Simulation summary

We ran DFT (r2SCAN) on Mg10N (10-15) [P-3m1] and found that its surface energy is 0.78 J/m2. We ran r2SCAN+rVV10 on SnIn22ZnO32 [R3m] and found that its ratio of the second-greatest to the greatest of the three principal plasma energies is 0.89, its share of sunlight that a flat surface absorbs is 74 %, its transmittance of daylight through a film 200 nm thick is 9 %, its plasmonic quality −ε1/ε2 at 555 nm is 0.00, its reflectance at 555 nm is 7 % and its contrast of the reflectance between polarisations at 555 nm is 0 points.